At the r2SCAN level, Li3PSe4 (space group Pmn21) (at 3 GPa) shows a length of lattice vector a of 7.899 angstrom, a b lattice parameter of 6.734 angstrom, a c-axis length of 6.384 angstrom, a mass density of 3.596 g/cm^3, an average nearest-neighbor distance ⟨d_NN⟩ of 2.289 angstrom and a shortest P nearest-neighbour distance of 2.190 angstrom.

According to r2SCAN, ordered Ag2Si0.5Ge0.5S3 (space group Cm, no. 8) has an ω_max(Γ) of the simulation cell of 567.8 cm⁻¹ and a mixing energy relative to Ag2GeS3 and Ag2SiS3 in the Imm2 structure of -0.156 meV atom⁻¹.

According to PBEsol, Ta3V2 (space group Fmmm) has an average volume per atom of 15.8 Å³/atom.

According to r2SCAN, Tl2PbBr2I2 (space group C2/m) has a conduction-band effective mass of 0.49 m_0.

At the WC level, TaPd6Zn (space group P4/mmm, no. 123) shows a N(E) within ~0.2 eV of E_F of 0.460 states/eV per atom.

At the MACE-MPA-0 (machine-learned potential) level, RbVTe3 (space group C2221) (remark: doubtful: it relaxed to a cell whose proportions differ from the given one's by over 8%) shows an average volume per atom of 34.9 Å³/atom.

According to PBEsol, Cd4ZnSe2Te3 (space group R3m) has an elastic constant C33 of 79.12 GPa, an elastic constant C44 of 13.41 GPa, a VRH Poisson's ratio of 0.346, a longitudinal sound velocity v_l (polycrystalline) of 3.425 km s⁻¹, a shear sound speed (polycrystalline) of 1.661 km s⁻¹ and a Debye temperature from elastic constants of 178.0 K.

According to PBEsol, ordered GaP0.2As0.8 (space group Imm2, no. 44) has an enthalpy of formation of -0.33 eV/atom.